First-principles data

When Ge–Ge bond rupture on OH⁻ attack in aqueous medium (germanium represented by the cluster GeH(OH)2–GeH3) (1 M etchant, 3 more waters treated explicitly, associative channel) is calculated with LC-ωPBE-D3(BJ)/SMD//B3LYP-D4 (remark: this method missed its lab check; the change with temperature is unreliable; ωB97M-V's barriers for Ge and SiGe are far above those from measured etch rates), the log₁₀(k_TST/s⁻¹) per bond (80 °C, [etchant] = 1 M) is -1.6. When an ordered monolayer of the aminosilane C6H17NSi (O-H* + R-SiMe2(NMe2) → O-SiMe2R* + HNMe2, R = ethyl) on β-Si3N4(0001) with 6.0 OH and 6.0 NH per nm² (2 molecules per nm², 1 per cell) is calculated with rev-vdW-DF2 (remark: this kind of calculation missed its lab check), the molecular layer thickness, taken as the vertical distance from the uncoated surface's top atom to the layer's top atom, H not counted is 3.5 Å. When S on As's site in zinc-blende GaAs (F-43m) (charge +1, no free-carrier scattering, 1e20 defects/cm³) is calculated with PBEsol (partly with r2SCAN force constants) + T-matrix and Boltzmann transport (remark: the same calculation in r2SCAN missed its lab check on dopants that give free carriers; the defect's scattering is probably a little low), the thermal conductivity (lattice part, 200 K) is 48.1 W/m-K, the thermal conductivity (lattice part, 400 K) is 23.0 W/m-K and the thermal conductivity (lattice part, 600 K) is 14.7 W/m-K. We ran transition-state theory on optB88-vdW//r2SCAN+rVV10 on HfCl4 adsorbed on a full inhibitor layer of methanesulfonic acid (bound by MeSO3H + OH* → CH3SO3* + H2O; 4.2 per nm²), less one molecule per cell, on amorphous HfO2 with 6.7 OH per 100 Å² of surface (supercell area 1.19 nm², p_gas = 10 Pa) (remark: not checked against measurements; one patch of a glass that a learned potential made; the reference layer relaxed to a lower form; with estimated vibrations) and found that its log10 θ_mol,eq (fractional, non-reactive) at 250 °C is -2.1.